First-principles data

PdPt4Ag (P4/mmm)
functional: r²SCAN
formation energy from the elements: 0.00 eV/atom

orthorhombic Al5 Ca1 Pt2 (Immm, no. 71)
functional: r²SCAN
calcium 3d density of states at the Fermi energy per eV per calcium atom: 0.21
platinum 5d density of states at the Fermi energy per eV per platinum atom: 0.15
aluminum 3p density of states at the Fermi energy per eV per aluminum atom: 0.25

cubic Ag1 Mn4 Se8 (F-43m, no. 216)
functional: r²SCAN
shear modulus G: 15.9 GPa
Young modulus: 43.0 GPa
Poisson's coefficient ν: 0.35
mass per unit volume: 5.47 g/cm³
bulk modulus under hydrostatic loading: 48.7 GPa
universal anisotropy: 0.39

monoclinic Ag1 Cs1 Hf1 Se3 (P21/m, no. 11)
functional: r2SCAN+rVV10
hole effective mass along the b axis: 0.32 m0
effective hole mass m_h parallel to [101]: 1.0 m0
hole effective mass along a direction 8° from [10−1]: 23 m0

tetragonal Ag1 Sc1 Ta1 (P4/nmm, no. 129)
functional: r²SCAN
Bader volume averaged over Sc sites: 11.7 Å^3
Bader volume averaged over Ta sites: 23.0 Å^3
Bader volume averaged over Ag sites: 23.3 Å^3

tetragonal Ag2 Ca2 Sr1 (I4/mmm, no. 139)
functional: r²SCAN
L* (CIELAB colour): 88
CIELAB a*: -2
b* value: 6
colour coordinate C* (CIELAB): 6

monoclinic Mn1 Rh1 Zn1 (Cm, no. 8)
functional: r²SCAN
free-carrier plasma frequency: 4.15 eV
rms Fermi velocity ⟨v_F²⟩^(1/2): 5.13 ×10⁵ m/s
product of electrical resistivity ρ and carrier mean free path λ: 15.2 ×10⁻¹⁶ Ω m²
minimum plasma energy ħω_p: 2.53 eV
highest plasma frequency ω_p in any direction: 4.81 eV
best-axis ρλ: 11.1 ×10⁻¹⁶ Ω m²

tetragonal Ag1 Al2 Co1 (P4/mmm, no. 123)
functional: r²SCAN
free-carrier plasma frequency: 5.64 eV
rms Fermi velocity ⟨v_F²⟩^(1/2): 8.80 ×10⁵ m/s
product of electrical resistivity ρ and carrier mean free path λ: 14.0 ×10⁻¹⁶ Ω m²
minimum plasma energy ħω_p: 4.57 eV
highest plasma frequency ω_p in any direction: 6.11 eV
best-axis ρλ: 12.2 ×10⁻¹⁶ Ω m²

tetragonal Al1 Cu2 Y3 (P4/mmm, no. 123)
functional: r²SCAN
absorptive part of the interband relative permittivity at 0.5 eV: 77
absorptive part of the interband relative permittivity at 0.75 eV: 45
absorptive part of the interband relative permittivity at 1 eV: 22
absorptive part of the interband relative permittivity at 1.25 eV: 19
absorptive part of the interband relative permittivity at 1.5 eV: 17
absorptive part of the interband relative permittivity at 2 eV: 18

monoclinic Cl12 Cu5 Ir1 (C2/m, no. 12)
functional: r2SCAN+U+rVV10
theoretical band gap in the semiconducting spin channel: 2.52 eV

trigonal Cd1 F6 Ga1 Na1 (P-31c, no. 163)
functional: HSE
theoretical E_g^dir: 6.66 eV
theoretical SOC-corrected band gap: 6.64 eV

monoclinic Au1 Bi2 Sb2 (C2/m, no. 12)
functional: r2SCAN+rVV10
avg. Bader charge (Au): -0.62 e
avg. Bader charge (Bi): 0.18 e
avg. Bader charge (Sb): 0.13 e